First-principles data

Compound  Case  Method  Remark  Result
glassy InGaZnO4  O atom (bonded to 2 In, 1 Ga and 1 Zn; 3.46 Å from the defect) at an O vacancy (charge 0; the missing O was bonded to 1 Ga and 3 Zn; nearest metals Zn at 1.7 Å, Zn at 1.8 Å, Ga at 1.8 Å, Zn at 2.6 Å and In at 3.4 Å)  HSE06 on r2SCAN geometries  such values missed their lab check; a learned potential made the glass  oxygen-17 quadrupolar coupling C_Q 3.22 MHz
glassy In2O3  O atom (bonded to 3 In at 2.09 to 2.15 Å) (the higher in coupling of 2 such), no defects, quench #2  HSE06 on r2SCAN geometries  such values missed their lab check; a learned potential made the glass  oxygen-17 quadrupolar coupling C_Q 4.86 MHz
amorphous In-Ga-Zn oxide (In:Ga:Zn = 4:2:3)  O atom (bonded to 4 In; 3.35 Å from the defect) at an O vacancy (charge +2; the missing O was bonded to 2 In, 1 Ga and 1 Zn; nearest metals Zn at 2.0 Å, In at 2.3 Å, In at 2.4 Å, Ga at 2.5 Å and Ga at 2.7 Å)  DFT (r2SCAN)  such values missed their lab check; a learned potential made the glass  oxygen-17 quadrupolar coupling C_Q -2.87 MHz; electric field gradient asymmetry parameter 0.42
amorphous In-Ga-Zn oxide (In:Ga:Zn = 3:1:2)  O atom (bonded to 2 In and 1 Ga; 2.76 Å from the defect) at interstitial H (charge -1; as a hydroxyl; nearest metals Ga at 2.5 Å, In at 2.8 Å, Zn at 2.8 Å, Zn at 3.2 Å and Ga at 3.3 Å)  DFT (r2SCAN)  such values missed their lab check; a learned potential made the glass; it may ionize in a larger cell; metals trap two of the electrons, and in HSE06 such forms are almost never as stable as charge +1  oxygen-17 quadrupolar coupling C_Q -5.26 MHz; electric field gradient asymmetry parameter 0.86
amorphous indium gallium zinc oxide with an atomic ratio of In:Ga:Zn = 2:1:1  O atom (bonded to 3 In; 2.86 Å from the defect) at interstitial H (charge +1; as a hydroxyl; nearest metals Ga at 2.4 Å, In at 2.7 Å, In at 2.8 Å, Ga at 2.9 Å and Zn at 3.0 Å)  LAK on r2SCAN geometries  such values missed their lab check; a learned potential made the glass  oxygen-17 quadrupolar coupling C_Q 4.43 MHz
amorphous indium gallium zinc oxide with an atomic ratio of In:Ga:Zn = 5:1:3  O atom (bonded to 3 In at 2.02 to 2.15 Å), no defects, quench #3  DFT (r2SCAN)  such values missed their lab check; a learned potential made the glass  oxygen-17 quadrupolar coupling C_Q 4.75 MHz; electric field gradient asymmetry parameter 0.54
amorphous indium gallium zinc oxide with an atomic ratio of In:Ga:Zn = 5:1:6  O atom (bonded to 4 Zn at 1.89 to 2.09 Å), no defects, quench #3  r2SCAN with semicore states  such values missed their lab check; a learned potential made the glass  oxygen-17 quadrupolar coupling C_Q -2.81 MHz
amorphous indium gallium zinc oxide with an atomic ratio of In:Ga:Zn = 2:1:3  O atom (bonded to 3 In and 1 Zn at 1.97 to 2.30 Å), no defects, quench #1  r2SCAN with semicore states  such values missed their lab check; a learned potential made the glass  oxygen-17 quadrupolar coupling C_Q -2.01 MHz
amorphous indium gallium zinc oxide with an atomic ratio of In:Ga:Zn = 1:1:2  O atom (bonded to 1 In, 1 Ga and 2 Zn; 2.65 Å from the defect) at an O vacancy holding one H (charge -1; as H on metal; the missing O was bonded to 1 In, 1 Ga and 2 Zn; nearest metals In at 1.7 Å, In at 2.1 Å, Zn at 2.2 Å, Ga at 2.7 Å and Zn at 3.2 Å)  LAK on r2SCAN geometries  such values missed their lab check; a learned potential made the glass; metals trap two of the electrons, and in HSE06 such forms are almost never as stable as charge +1; includes a lasting rearrangement of the glass  oxygen-17 quadrupolar coupling C_Q 3.04 MHz
amorphous indium-zinc oxide (1:1 In:Zn)  O atom (bonded to 1 In and 3 Zn at 1.95 to 2.20 Å), no defects, quench #2  DFT (r2SCAN)  such values missed their lab check; a learned potential made the glass; the sign means little, as η is near 1  oxygen-17 quadrupolar coupling C_Q 1.41 MHz; electric field gradient asymmetry parameter 0.99
amorphous In-Ga-Zn oxide (In:Ga:Zn = 2:2:1)  O atom (bonded to 1 In, 1 Ga and 2 Zn at 1.85 to 2.21 Å), defect-free, quenched sample 3  r2SCAN with semicore states  such values missed their lab check; a learned potential made the glass  oxygen-17 quadrupolar coupling C_Q -2.06 MHz
amorphous indium gallium zinc oxide with an atomic ratio of In:Ga:Zn = 4:1:1  O atom (bonded to 4 In; 3.85 Å from the defect) at interstitial H (charge -1; as a hydroxyl; nearest metals In at 2.4 Å, Zn at 2.6 Å, In at 2.8 Å, In at 2.8 Å and In at 3.1 Å)  DFT (r2SCAN)  such values missed their lab check; a learned potential made the glass; metals trap two of the electrons, and in HSE06 such forms are almost never as stable as charge +1; includes a lasting rearrangement of the glass  oxygen-17 quadrupolar coupling C_Q -2.90 MHz; electric field gradient asymmetry parameter 0.33
amorphous indium gallium zinc oxide with an atomic ratio of In:Ga:Zn = 10:1:1  O atom (bonded to 3 In and 1 Ga at 1.87 to 2.43 Å), no defects, quench #2  DFT (r2SCAN)  such values missed their lab check; a learned potential made the glass  oxygen-17 quadrupolar coupling C_Q 4.05 MHz; electric field gradient asymmetry parameter 0.14
amorphous gallium-zinc oxide (2:1 Ga:Zn)  O atom (bonded to 3 Ga; 2.40 Å from the defect) at an O vacancy (charge 0; the missing O was bonded to 3 Ga; nearest metals Ga at 1.4 Å, Ga at 1.6 Å, Ga at 2.3 Å, Ga at 3.4 Å and Zn at 3.4 Å)  HSE06 on r2SCAN geometries  such values missed their lab check; a learned potential made the glass  oxygen-17 quadrupolar coupling C_Q 5.84 MHz
amorphous In-Ga-Zn oxide (In:Ga:Zn = 1:1:4)  O atom (bonded to 2 In, 1 Ga and 1 Zn; to 1 In, 2 Ga and 1 Zn without the defect; 1.42 Å from the defect) at an O vacancy (charge +2; the missing O was bonded to 2 In, 1 Ga and 1 Zn; nearest metals In at 1.9 Å, Zn at 2.0 Å, Ga at 2.4 Å, In at 2.6 Å and Zn at 3.2 Å)  HSE06 on r2SCAN geometries  such values missed their lab check; a learned potential made the glass; the sign means little, as η is near 1  oxygen-17 quadrupolar coupling C_Q -2.30 MHz